Within rSCAN, MgCdSe2O8 (C2/m) (remark: doubtful: it includes the strain energy of another functional's geometry) is found to have an E_mix (ref. MgSeO4 and CdSeO4, both Cmcm) of -5.066 meV per atom.